Measurements on MoC0.5B0.5 (alloy, orthorhombic, Cmcm) find a Debye temperature of 536 K (calorimetric, computed per mole of metal atoms only, low-temperature specific heat). With HSE06, we obtain for Mo2BC (#38) a polycrystalline shear wave velocity of 4.082 km/s and a Debye temperature from elastic constants of 633.8 K.